Calculated properties

crystal & system & functional & remark & result \\
\hline
reaction Al(CH2CHCH2)(N(CH3)2)2* → Al(CH2CHCH2)(N(CH3)2)* + N(CH3)2* on Al/Co-terminated CoAl(110) & - & harmonic transition-state theory on RPBE//rev-vdW-DF2 & the program warned about an electronic state & log10(k$_{1}$/s⁻¹), forward step, T = 200 °C 9.0; log10(k$_{1}$/s⁻¹), forward step, T = 300 °C 10.0; log10(k$_{1}$/s⁻¹), forward step, T = 400 °C 10.6 \\
the reaction CH3CHO* → CH3CO* + H* on Mo(110) & - & harmonic transition-state theory on RPBE//rev-vdW-DF2 & - & log10(k$_{1}$/s⁻¹), forward step, T = 200 °C 11.1; log10(k$_{1}$/s⁻¹), forward step, T = 300 °C 11.5; log10(k$_{1}$/s⁻¹), forward step, T = 400 °C 11.8; log10 of the reverse rate coefficient in s⁻¹ per surface site at 300 °C, for unit coverages of the reacting species 5.8; common logarithm of the reaction probability per molecule striking the surface from the gas at 300 °C 0.0 \\
the reaction CHOH* → COH* + H* on Si-terminated hexagonal MoSi2(10-11) & - & harmonic transition-state theory on r²SCAN+rVV10//rev-vdW-DF2 & the same calculation in rev-vdW-DF2 missed its lab check on barriers; the barrier may be too low, as DFT didn't follow the whole path & log10(k$_{1}$/s⁻¹), forward step, T = 200 °C 5.6; log10(k$_{1}$/s⁻¹), forward step, T = 300 °C 7.0; log10(k$_{1}$/s⁻¹), forward step, T = 400 °C 7.9; log10 of the reverse rate coefficient in s⁻¹ per surface site at 300 °C, for unit coverages of the reacting species 7.1 \\
Langmuir–Hinshelwood step cyclo[CCHCH(O)CHCH](a) + O(a) → cyclo[CCCH(O)CHCH](a) + OH(a) over Ru(10$\bar{1}$1) & - & harmonic transition-state theory on rev-vdW-DF2 & this method missed its lab check on barriers; the barrier may be too low, as DFT didn't follow the whole path & log10 of the forward rate coefficient in s⁻¹ per surface site at 200 °C, for unit coverages of the reactants -4.1; log10 of the forward rate coefficient in s⁻¹ per surface site at 300 °C, for unit coverages of the reactants -1.1; log10 of the forward rate coefficient in s⁻¹ per surface site at 400 °C, for unit coverages of the reactants 1.0; log10 of the reverse rate coefficient in s⁻¹ per surface site at 300 °C, for unit coverages of the reacting species 6.2 \\
surface reaction IrI(ads) → Ir(ads) + I(ads) on Ir(111) & - & harmonic transition-state theory on optB88-vdW//rev-vdW-DF2 & the same calculation in rev-vdW-DF2 missed its lab check on barriers & log10(k$_{1}$/s⁻¹), forward step, T = 200 °C 7.6; log10(k$_{1}$/s⁻¹), forward step, T = 300 °C 8.4; log10(k$_{1}$/s⁻¹), forward step, T = 400 °C 9.0; log10 of the reverse rate coefficient in s⁻¹ per surface site at 300 °C, for unit coverages of the reacting species 10.8 \\
surface step BH$_{3}$* + Cl* → BH$_{2}$* + HCl* on the (211) face of rhodium & - & harmonic transition-state theory on rev-vdW-DF2 & this method missed its lab check on barriers; probably too high; no saddle, and the path may rise further; a reactant or product has no intact minimum & log10 of the forward rate coefficient in s⁻¹ per surface site at 200 °C, for unit coverages of the reactants -2.9; log10 of the forward rate coefficient in s⁻¹ per surface site at 300 °C, for unit coverages of the reactants 0.2; log10 of the forward rate coefficient in s⁻¹ per surface site at 400 °C, for unit coverages of the reactants 2.5 \\
the reaction Co(iPr-dad)2* → Co(iPr-dad)* + iPr-dad* on Si-terminated CoSi2(111) precovered with 4.0 I per nm² & 1.49 nm² cell, iPr-dad: 1,4-diisopropyl-1,4-diazabutadiene & harmonic transition-state theory on RPBE//rev-vdW-DF2 & the path may rise further; only an estimate, as no saddle converged; may be too fast, as any rise to the separated fragments isn't counted; the reactant is unbound in this method, so this means little & log10(k$_{1}$/s⁻¹), forward step, T = 200 °C -15.6; log10(k$_{1}$/s⁻¹), forward step, T = 300 °C -10.6; log10(k$_{1}$/s⁻¹), forward step, T = 400 °C -7.2 \\
reaction Al(MeCp)I2* → AlI2* + (MeCp)* on Al/Sc-terminated Al3Sc(111) & - & harmonic transition-state theory on RPBE//rev-vdW-DF2 & - & log10(k$_{1}$/s⁻¹), forward step, T = 200 °C 10.9; log10(k$_{1}$/s⁻¹), forward step, T = 300 °C 11.2; log10(k$_{1}$/s⁻¹), forward step, T = 400 °C 11.4; log10 of the reverse rate coefficient in s⁻¹ per surface site at 300 °C, for unit coverages of the reacting species 8.2; common logarithm of the reaction probability per molecule striking the surface from the gas at 300 °C -0.2 \\
the reaction CH3NH* → CH3* + NH* on Ni/Si-terminated NiSi(010) (axes b < a < c) & - & harmonic transition-state theory on RPBE//rev-vdW-DF2 & - & log10(k$_{1}$/s⁻¹), forward step, T = 200 °C -6.1; log10(k$_{1}$/s⁻¹), forward step, T = 300 °C -2.7; log10(k$_{1}$/s⁻¹), forward step, T = 400 °C -0.4; log10 of the reverse rate coefficient in s⁻¹ per surface site at 300 °C, for unit coverages of the reacting species -10.8 \\
the reaction SiHOCH(CH2N(CH3)2)(CH3)* → SiOCH(CH2N(CH3)2)(CH3)* + H* on Si-terminated NiSi2(111) & - & harmonic transition-state theory on rev-vdW-DF2 & this method missed its lab check on barriers & log10(k$_{1}$/s⁻¹), forward step, T = 200 °C 11.1; log10(k$_{1}$/s⁻¹), forward step, T = 300 °C 11.4; log10(k$_{1}$/s⁻¹), forward step, T = 400 °C 11.7; log10 of the reverse rate coefficient in s⁻¹ per surface site at 300 °C, for unit coverages of the reacting species 10.3 \\
reaction SiOC(CH3)(CHC(CH3)(O))* → acac* + Si* on Co/Si-terminated CoSi(100) & acac: acetylacetonate & harmonic transition-state theory on rev-vdW-DF2 & this method missed its lab check on barriers & log10(k$_{1}$/s⁻¹), forward step, T = 200 °C 4.2; log10(k$_{1}$/s⁻¹), forward step, T = 300 °C 5.8; log10(k$_{1}$/s⁻¹), forward step, T = 400 °C 6.9; log10 of the reverse rate coefficient in s⁻¹ per surface site at 300 °C, for unit coverages of the reacting species 6.4 \\
isomerization of cyclic CCHCHCHCHCH(ads) to CHCHCHCHCCH(ads) over N/Ti-terminated TiN (100) & - & harmonic transition-state theory on rev-vdW-DF2 & this method missed its lab check on barriers & log10(k$_{1}$/s⁻¹), forward step, T = 200 °C -15.4; log10(k$_{1}$/s⁻¹), forward step, T = 300 °C -10.5; log10(k$_{1}$/s⁻¹), forward step, T = 400 °C -7.0; log10 k$_{r}$ (s⁻¹) for the reverse reaction at 300 °C 6.7 \\